Compound & Symmetry & System & Functional & Remark & Result \\
\hline
4H-SiC & P6$_3$mc, hexagonal & cadmium substitutional on silicon, 4H polytype, charge 0, spin 1, on the hexagonal site of Si, about Cs symmetry, nucleus: Si with 4 C at 1.85 to 1.89 Å, 1.85 Å from the atom with the most spin, mean of 2 alike & PBEsol on HSE06 geometries & rough, as it's sensitive to the k-mesh; the isotropic part lacks core polarization & ²⁹Si isotropic hyperfine coupling constant 7.95 MHz; axial component b of the ²⁹Si hyperfine tensor (A∥ = a + 2b) -0.84 MHz \\
vitreous ZnSnO$_3$ & - & reaction Zn-O + H2 → Zn-H + H-O of one molecule with one Zn-O bond, at one 2.06 Å bond picked as typical, with the attacked Zn bonded to 5 O, and the leaving O to 2 Sn and 2 Zn at angles of 104°, 109° and 110° to the bond & r2SCAN+rVV10 & barely checked against measurements; a learned potential made the glass; probably about 0.2 eV too low, to judge by coupled cluster on molecules; the search is unsure in glasses with a metal; reducing the cations instead may be far more favourable; the attacked bond doesn't fully break; a higher saddle may lie on the way & relative TS energy ΔE$_{TS}$ (w.r.t. the gas-phase reactant and guest-free glass) 1.61 eV; barrier height from the molecule's lowest-energy configuration adjacent to the bond 0.83 eV \\
K_i in amorphous Ta$_4$N & - & relaxed from the largest voids, mean over sites & PBEsol on r2SCAN geometries & not checked against measurements; a learned potential made the glass & solution energy with bulk potassium as the reference state 4.50 eV \\
a-In-Zn-O (cation ratio In:Zn = 1:3) & - & O atom (of a hydroxyl; neighbours In at 2.10 Å (which has 6 O), In at 2.20 Å (5 O), In at 2.32 Å (6 O); H at 0.973 Å; 0.97 Å from the defect) at interstitial H (charge +1; as a hydroxyl; nearest metals Zn at 2.3 Å, In at 2.5 Å, In at 2.5 Å, In at 2.7 Å and In at 2.8 Å) & LAK ΔSCF on r2SCAN geometries & a learned potential made the glass; without the cell's charged background, about 0.2 eV higher per unit of positive charge & O 1s XPS binding energy shift vs. the mean over O atoms in the defect-free film 2.02 eV \\
β-Ga$_2$O$_3$ & - & complex of a titanium substitutional on gallium and an aluminum substitutional on gallium, charge 0, spin 1/2, on the Ga site with 6 O at a mean 2.00 Å and the Ga site with 6 O at a mean 2.00 Å, about C1 symmetry & DFT-HSE06 & - & net unpaired spin on all aluminum atoms combined 0.00 electrons; net unpaired spin on all gallium atoms combined 0.01 electrons; net unpaired spin on all oxygen atoms combined 0.07 electrons; net unpaired spin on all titanium atoms combined 0.90 electrons \\
W at the coherent Ir(111)/Ru(0001) interface & - & one solute atom per 0.77 nm², matched at 1:1 surface cells, rotated by 0°, Ru strained by 0.5% and 0.5% & DFT-r2SCAN & not checked against measurements; an idealized interface, with no sites tried inside the Ru & minimum segregation energy over all sites, relative to a substitutional site in bulk Ir (negative if bound) 0.18 eV \\
gas-phase protolysis SiH3N(CH3)2 + CH3C(O)OH → SiH2(N(CH3)2)(OC(CH3)(O)) + H2 & - & - & CCSD(T)//ωB97X-D3(BJ) & - & molar reaction enthalpy Δ$_r$H at T = 298 K -102.7 kJ mol⁻¹ \\
a single N adatom on bare NiSi(010), in the setting Pnma, whose b is the shortest axis & - & - & transition-state theory on RPBE with r2SCAN+rVV10's prefactor & the same calculation in r2SCAN+rVV10 missed its lab check on barriers; probably depends on the cell's size; the thin slab distorts; the surface is metastable, as it has a lower form & per-path rate constant for hopping in the lowest-barrier direction at 25 °C 2.3e-14 s⁻¹; per-path rate constant for hopping in the lowest-barrier direction at 100 °C 5.3e-09 s⁻¹; per-path rate constant for hopping in the lowest-barrier direction at 250 °C 0.0070 s⁻¹; per-path rate constant for hopping in the lowest-barrier direction at 400 °C 18 s⁻¹ \\
aqueous cleavage of the Si-O bond of SiF-O at a corner of the prism Si6O9, on the edge between its two triangles, whose other corners bear H (a cluster model of SiO2) by water & - & 3 further explicit waters, in pure water, associative path & r2SCAN-D4/SMD//B3LYP-D4 & this method missed its lab check & relative Gibbs energy of intermediate 3 (adduct, 25 °C, separated reactants = 0) 53.5 kJ mol⁻¹; free energy of the Si–O bond-breaking transition state TS4 relative to the isolated reactants at 25 °C 56.7 kJ mol⁻¹; Gibbs free energy of the product complex relative to the separated reactants at 25 °C 3.1 kJ mol⁻¹ \\
missing Ga atom near the Al$_2$O$_3$/Ga-terminated GaAs(001) interface & - & 6.1 Å into the GaAs from interface 1, the upper cation-terminated (001) face of GaAs against Al2O3, at a site bonded to 4 As & HISS & one site in one model; not converged with the cell's size; the same calculation in HSE06 missed its lab check & trap energy E$_T$ − E$_V$ for the -2/-3 transition, with respect to the GaAs valence band 0.87 eV \\
diamond cubic Si & Fd$\bar{3}$m, cubic & complex of a tellurium substitutional and a tin substitutional, net spin 0 μB at charge +2 and 1 μB at charge +1 & DFT-HSE06 & such values missed their lab check & energy released on relaxing charge state +2 from the equilibrium geometry of charge state +1 to its own 0.03 eV; Huang–Rhys S of the final charge state +2 after a vertical transition at the geometry of charge state +1 1.7; effective vibrational energy ħΩ of the charge +2 state along the +2/+1 configuration coordinate 21 meV; energy released on relaxing charge state +1 from the equilibrium geometry of charge state +2 to its own 0.03 eV; Huang–Rhys S of the final charge state +1 after a vertical transition at the geometry of charge state +2 1.5; effective vibrational energy ħΩ of the charge +1 state along the +2/+1 configuration coordinate 19 meV \\
H_Si in C54-TiSi$_2$(131) (Si/Ti termination, site depth 4.6 Å) & - & axes a < b < c, H sits at the side of the vacancy, whose formation is included & rev-vdW-DF2 & - & height of the hydrogen atom over the uppermost atoms of the pristine surface -4.85 Å; H displacement from the ideal lattice site 1.09 Å; H–Ti NN distance 1.89 Å; H–Si NN distance 2.14 Å; Bader charge of the hydrogen atom -0.45 e; max. host atom displacement 0.17 Å \\
AlN(0001) with 3/4 ML of F (1 ML = one per top-layer Al atom) & - & F atom (bonded to W; F-W 1.80 Å; one of 3 alike) of intact adsorbed WF6, coverage 1.00 per nm² & r2SCAN ΔSCF on r2SCAN+rVV10 geometries & not checked against measurements; the slab has an unscreened polarization field; a bond of the surface opens & F 1s binding-energy shift excluding final-state relaxation, relative to F bound to W in gaseous WF$_6$ 1.26 eV \\
reaction Rh(EtCp)(cod)* → Rh(cod)* + (EtCp)* on Rh(111) precovered with 1.3 (EtCp) per nm² & - & 1.57 nm² cell, cod: 1,5-cyclooctadiene & RPBE//rev-vdW-DF2 & the path may rise further; any barrier to entering the layer is left out; only an estimate, as no saddle converged & saddle-point energy with respect to the gaseous reactant 1.97 eV \\
a single Fe adatom at a B step (with a triangular microfacet) of Ag(111) & - & - & transition-state theory on r2SCAN+rVV10 & this method missed its lab check on barriers; only a scale, as the barrier is under 3 kT & hop frequency per pathway on the terrace at 25 °C 1.7e+11 s⁻¹; hop frequency per pathway on the terrace at 100 °C 2.9e+11 s⁻¹; hop frequency per pathway on the terrace at 250 °C 5.1e+11 s⁻¹; hop frequency per pathway on the terrace at 400 °C 7e+11 s⁻¹ \\
otherwise H-covered diamond(001)-2×1 & - & reaction H(g) + SiH3* → SiH2* + H2(g) (abstraction by a radical) at a surface C atom, a neighbouring C bears H, 1.01 nm² cell & ωB97M-V//r2SCAN+rVV10 & r2SCAN+rVV10 missed its lab check on barriers; no saddle was found & effective energy barrier including the desorption step (largest climb from any state to any later state) 0.06 eV \\
hexagonal MoTe$_2$ & - & interstitial nickel & r2SCAN+rVV10 & - & nearest-neighbor Ni-Te distance (charge state +1) 2.40 Å \\
HfO$_2$ on (001)-oriented Ge & - & O atom (bonded to 3 Hf at 2.05 to 2.20 Å; 3.4 Å from the defect's centre; 1.9 Å into the amorphous HfO2 from the interface) at a Ge dangling bond (backed by three Ge) (charge -1; 0.2 Å into the Ge from the interface) in a stack & DFT-HSE06 & one small model of the interface; includes a wider rearrangement of the stack & ground-state intrinsic atomic orbital (IAO) charge on the oxygen atom -0.80 e \\
the gas-phase abstraction Rh(EtCp)(chd) + F → Rh(cyclo[C(CHCH3)CHCHCHCH])(chd) + HF & - & chd: 1,3-cyclohexadiene & PW6B95-D3(BJ)//ωB97X-D3(BJ) & the same calculation in ωB97M-V missed its lab check on transition metals' reaction enthalpies & molar reaction enthalpy Δ$_r$H at T = 298 K -196.6 kJ mol⁻¹ \\
the reaction Ru(acac)2(CO)2* → Ru(CH3C(O)CC(CH3)O)(acac)(CO)2* + H* on Ru/Si-terminated CsCl-type RuSi(110) & - & acac: acetylacetonate & rev-vdW-DF2 & this method puts whole depositions too far uphill & reaction energy for separately adsorbed reactants and products -0.63 eV \\
dissociation of adsorbed H$_2$O into adsorbed OH and H on Ru(0001) with 1.9 preadsorbed Cp ligands per nm² & - & 1.59 nm² cell & harmonic transition-state theory on RPBE//rev-vdW-DF2 & - & log₁₀ of the forward rate constant k$_f$ (s⁻¹) at 200 °C 6.6; log₁₀ of the forward rate constant k$_f$ (s⁻¹) at 300 °C 7.6; log₁₀ of the forward rate constant k$_f$ (s⁻¹) at 400 °C 8.3; log10(k$_{rev}$/s⁻¹) at 300 °C, per site at unit coverages 4.4 \\
reaction Mo((CH3)3CN)(N(CH3)2)2* → Mo((CH3)3CN)(N(CH3)2)* + N(CH3)2* on Mo/Si-terminated tetragonal MoSi2(110) & - & - & rev-vdW-DF2 & - & transition-state Mo–N bond length for the bond being broken 2.90 Å; magnitude of the imaginary frequency at the transition state in the rigid-slab approximation 120 cm⁻¹; Q$_{ads}$^TS (Bader, net) -0.96 e; ZPE difference between transition state and initial state -0.06 eV \\
the aqueous conversion of [Mn(C6H4O2)2(H2O)]²⁻ (distorted trigonal bipyramidal, sextet, ligand bound by 4 phenolic O) to [Mn(C6H4O2)2]²⁻ (tetrahedral, sextet, ligand bound by 4 phenolic O) & - & balanced by liquid water; ligand, in any protonation state: catecholate & ωB97M-V/SMD//B3LYP-D4 with no outer waters & not checked against measurements & ΔG⦵ at 25 °C -5.6 kJ mol⁻¹ \\
acid hydrolysis reaction of Si(OH)$_3$-OAl(OH)$_2$(H$_2$O) with H$_3$O⁺ (aqueous Si–O cleavage, Al silicate cluster model) & - & 3 further explicit waters, etchant at 1 mol/L, associative path & PBE0-D3(BJ)/SMD//B3LYP-D4 & this method missed its lab check; includes the metal's uptake of water; the metal may hold too few waters; forms with a further bridge, which can be much lower, were left out & Gibbs free energy of the product complex relative to the separated reactants at 25 °C 7.0 kJ mol⁻¹ \\